Simulation summary

compound & case & theory & remark & vertical CTL from q = +3 to q = +2 with respect to the InP VBM [eV] & lattice relaxation energy following the vertical +3 → +2 transition [eV] & vertical CTL from q = +2 to q = +3 with respect to the InP VBM [eV] & lattice relaxation energy following the vertical +2 → +3 transition [eV] & configuration-coordinate difference ΔQ between the +3 and +2 charge states [amu^½ Å] \\
\hline
P vacancy near the Al2O3/In-terminated InP(001) interface & 7.9 Å into the InP from interface 2, the lower cation-terminated (001) face of InP against Al2O3, at a site bonded to 4 In & HSE & one site in one model; a metastable level; this method missed its lab check; includes rebonding & 0.97 & 0.48 & -0.12 & 0.61 & 7.5 \\